First-principles data

| Compound | Space group | System | Method | Remark | Binding energy of interstitial B to the vacancy (positive if they attract, without zero-point energy) [eV] | Binding energy of interstitial B to the vacancy (positive if they attract, with zero-point energy) [eV] |
|---|---|---|---|---|---|---|
| Ni3Al | Pm-3m | B trapped at a vacancy of Ni, B next to 5 Ni | r2SCAN | not checked against measurements; run without spin, though r2SCAN would give the crystal moments | 0.44 | 0.47 |
| Ti2AlC | P6_3/mmc | one B atom captured by the C monovacancy, B in 6-fold Ti coordination | r2SCAN | not checked against measurements | 2.05 | 2.00 |